Computed values

When I4/mmm WSi2(001) on Fd-3m Lu2Ti2O7(100) is calculated with r2SCAN+rVV10 with HSE06 band edges (remark: this method failed a lab check: a barrier's change between two metals on one substrate), the n-SBH is 0.61 eV and the p-SBH is 3.66 eV.